Simulation summary

At the HISS+SOC level, the (110) surface of LiScPdSn (space group F-43m) (9.1 Å film) shows an ionization energy of 2.71 eV.

At the HSEsol level, I2NbSeTe (space group C2/m) shows a calculated smallest direct gap of 1.679 eV.

According to r²SCAN, Zr_Cd in hawleyite (cadmium sulfide) (1 out of 16) (remark: doubtful: the moment doesn't fit the electron count, so bands are partly filled on this k-mesh) has a net spin moment of the cell of 1.356 μB and a largest spin moment on one atom of 0.728 μB.

At the PBEsol level, the (11-20) surface of lithium sulfide (space group P6_3/mmc) (3.9 Å slab) shows a surface energy of 0.44 J/m².

At the DD-RSH-CAM level, Ru substituting for Al in Sr2AlNbO6 (space group Fm-3m) (1 in 4) (remark: doubtful) shows a calculated widest gap near the Fermi level of 2.983 eV.

At the PBEsol level, the (1 0 0) surface of Ag2Ca3Zn (space group Cmmm) (7.7 Å slab) shows a mean distance to the nearest neighbour of 3.070 Å, a distance between the film's outermost nuclei of 5.153 Å and a shortest distance between two atoms of 2.990 Å.

At the HSE06 level, the (1 0 0) surface of GeSbV (space group P4/nmm) (9.0 Å slab) shows a calculated band gap of 0.00 eV.

According to r²SCAN, Ag3Ge (space group P6_3/mmc) (remark: doubtful: it includes the strain energy of another functional's geometry) has a formation energy of 0.14 eV per atom.

At the r²SCAN level, Au substituting for Mn in Heusler Co2MnGa (space group Fm-3m) (1 in 8) shows a lattice constant a of 5.722 Å, a mean distance from the doped site to its 8 nearest neighbours of 2.504 Å and a change in volume per atom of 2.368 %.

According to HSE06, the (1 1 0) surface of CaS3Sn2 (space group I4/mmm) (8.6 Å slab) (remark: doubtful: the reference from which the result counts may be unsound) has a surface energy of 0.29 J/m².

According to HISS, a (10-11)-oriented film of As2LaMg2 (around 10 Å in thickness, indices relative to the ordered structure's axes, outermost As exchanged for P) has a calculated band gap of 0.00 eV.

At the r²SCAN level, Hf_Y in GaRh2SiY (space group P4/nmm) (1 out of 8) (remark: doubtful) shows a substitution energy of 1.01 eV.